compound	space group	functional	shear modulus (Hill average) [GPa]	Young's modulus (Hill average) [GPa]	elastic constant C11 [GPa]	elastic constant C12 [GPa]	elastic constant C13 [GPa]	elastic constant C33 [GPa]
Nb4CrCN4	R3m	PET-OMat-S (machine-learned potential)	118.5	305.1	384.0	129.2	191.4	371.3